Computed values

## InGaZnO₄ with an amorphous structure, O atom (neighbours Ga at 1.88 Å (which has 4 O), Zn at 2.09 Å (5 O), In at 2.21 Å (4 O), In at 2.36 Å (5 O); 3.15 Å from the defect) at an O vacancy (charge +1; the missing O was bonded to 2 In and 1 Zn; nearest metals In at 1.9 Å, In at 1.9 Å, Zn at 2.9 Å, Zn at 3.4 Å and Ga at 3.6 Å)
r²SCAN results
remark: a learned potential made the glass; this form is never the stable one in HSE06
s-projected atomic spin population (PAW sphere): 0.009 electrons
atomic p spin population (PAW sphere): 0.090 electrons